the product complex of RhCl3 + Al(N(CH3)2)3 = Rh(N(CH3)2)Cl2 + Al(N(CH3)2)2Cl (gas-phase ligand exchange) (in the singlet electronic state) was studied in PBE0-D3(BJ)//ωB97X-D3(BJ) (remark: not checked against measurements; a ground state's spin is unsure), where its enthalpy at 298 K relative to the separated reactants equals -358.0 kJ/mol.
the oxygen vacancy with added NH near the interface of monoclinic HfO$_2$(001) on amorphous SiO$_2$ (6.2 Å into the a-SiO$_2$ from interface 1) was studied in r2SCAN (remark: one site in one model; this method missed its lab check), where its N-H bond length (charge state 0) equals 1.011 Å, its harmonic N-H stretch wavenumber (charge state 0) equals 3562 cm-1, its anharmonic N-H stretch wavenumber (charge state 0) equals 3421 cm-1, its harmonic N-D stretch wavenumber (charge state 0) equals 2603 cm-1 and its anharmonic N-D stretch wavenumber (charge state 0) equals 2527 cm-1.